At the PBE0-D3(BJ)//ωB97X-D3(BJ) level, the gas-phase dissociative ionization e⁻ + GeMe3Br → GeMe2Br + CH3⁺ + 2 e⁻ (remark: not checked against measurements) shows a thermochemical threshold energy at 0 K of 13.28 eV.
At the B2GP-PLYP-D3(BJ)//ωB97X-D3(BJ) level, the reaction MoOBr(g) + e⁻ → MoBr⁺(g) + O(g) + 2e⁻ (remark: not checked against measurements) shows a thermochemical threshold energy at 0 K of 14.33 eV.
According to ωB97M-V//ωB97X-D3(BJ), the gas-phase electron-impact dissociative ionization IrF(CO)3 + e⁻ → F⁺ + Ir(CO)3 + 2e⁻ (remark: not checked against measurements) has a thermochemical threshold energy at 0 K of 22.16 eV.
According to r2SCAN-D4//ωB97X-D3(BJ), the electron-induced dipolar dissociation of gaseous CoFCl2 into F⁻ and CoCl2⁺ (remark: not checked against measurements) has a thermochemical threshold energy at 0 K of 10.16 eV.
According to B2GP-PLYP-D3(BJ)//ωB97X-D3(BJ), the gas-phase dissociative electron attachment e⁻ + InMe(dmae) → In(dmae) + CH3⁻ (dmae: 2-dimethylaminoethoxo) (remark: not checked against measurements) has a thermochemical threshold energy at 0 K of 0.71 eV.
At the B2GP-PLYP-D3(BJ)//ωB97X-D3(BJ) level, the gas-phase dissociative ionization e⁻ + Ni(EtCp) → Ni + EtCp⁺ + 2 e⁻ (remark: not checked against measurements; a ground state's spin is unsure) shows a thermochemical threshold energy at 0 K of 10.58 eV.
According to B2GP-PLYP-D3(BJ)//ωB97X-D3(BJ), the gas-phase dissociative ionization e⁻ + FeI(CO)3 → FeI(CO)2⁺ + CO + 2 e⁻ (remark: not checked against measurements; a ground state's spin is unsure) has a thermochemical threshold energy at 0 K of 9.37 eV.
At the B2GP-PLYP-D3(BJ)//ωB97X-D3(BJ) level, the gas-phase dissociative electron attachment e⁻ + InMe3(CO) → InMe3⁻ + CO (remark: not checked against measurements) shows a thermochemical threshold energy at 0 K of -0.01 eV.